Calculated properties

Crystal  Symmetry  System  Method  Remark  Calculated electronic band gap [eV]
NaFeGe₂O₆  C2/c  (001) surface plane, 5.3 Å film  HSE06 hybrid DFT  not the ground state  2.43
Pt₄Cu₃  I4/mmm  (100) surface plane, 6.8 Å film  HISS  -  0.00
RuRh₄  R3̄m  (101̄1) surface plane, 9.2 Å film  HSE06 hybrid DFT  -  0.00
ScAgSn  P6₃mc  -  HSE06 hybrid DFT  -  0.00
Li3AgPb4Te4F4  I-42m  -  r2SCAN meta-GGA  -  1.32
Rh₃Al₄  C2/m  -  PBEsol+DMFT  -  0.00
CaScCu₂Ge₂  P3̄m1  (112̄0) surface plane, 6.3 Å film  HSE03  -  0.00
ordered Sr₁.₇₅Ca₀.₂₅Ni  P1  -  r2SCAN meta-GGA  -  0.00
At  Cmce  -  rVV10  -  0.37
Pd₆Sb₂P  P6̄2m  -  DFT (PBEsol)  -  0.00
CsRbRuCl₄Br₂  I4̄m2  -  rMS-RPBEl  -  0.00
HfNiGe  F4̄3m  (110) surface plane, 6.1 Å film  r2SCAN+rVV10  -  0.00
Li₂MnBr₂Cl₂  Pmm2  -  DFT-LDA  -  1.35
Na₂TiTeO₆  R3̄  (112̄0) surface plane, 8.1 Å film  HISS  -  4.43
ZnGePAs  Cc  (010) surface plane, 7.8 Å film  HSE06 hybrid DFT  -  1.26
ordered Hf₀.₅Zr₀.₅SSe  Cm  ultrathin sheet, 3 layers  vdW-DF3-opt2  -  0.67
Pt₅Sn  C2/m  -  HSE06 hybrid DFT  -  0.00
Ru₄CuAl₅  P4/m  (110) surface plane, 9.3 Å film  r2SCAN meta-GGA  -  0.00
Mg₅CdS₆  -  (010)-oriented slab, about 11 Å thick ({110} on the underlying cubic axes), with Te for the outermost S  SG4  -  0.00
Cu₅In  P6̄2m  -  HISS  -  0.00
Sn2GeSi  P-3m1  (10-10) surface, 7.3 Å film, hydrogen-capped  HSE06 hybrid DFT  doubtful  0.30
Ba₂CaScTi₂O₉  P3̄m1  -  rMS-RPBEl  -  0.00
Sc₂PBi  P6₃/mmc  (112̄0) surface plane, 5.7 Å film  HSE06 hybrid DFT  -  0.35
Sr₂Ni₂As₂N  C2/m  (010) surface plane, 9.9 Å film  DFT (PBEsol)  -  0.00
Ru₃Ir  Pmmn  -  HSE06 hybrid DFT  -  0.00
KBr₃  P1̄  (001) surface plane, 7.0 Å film  HSE06 hybrid DFT  -  3.27
Zn₆S₂SeTe₃  Cm  -  rSCAN  -  1.27
ZrTaSnSe₆  Cm  -  r2SCAN meta-GGA  -  0.00
Ti₄AlSb  C2/m  -  HSE06 hybrid DFT  -  0.00
Cs2NH5  Cm  (010) surface, 4.4 Å film  HSE06 hybrid DFT  -  3.21
RaPo₃  P4/mbm  (100) surface plane, 16.5 Å film  HSE06 hybrid DFT  -  1.15
Rb2HgO2  I4/mmm  (110) surface, 11.6 Å film  HSE12s+SOC  -  3.68